DFT results

HfWO4 (space group Cmmm), (100) surface, 10.2 Å film; PBEsol; work function 4.80 eV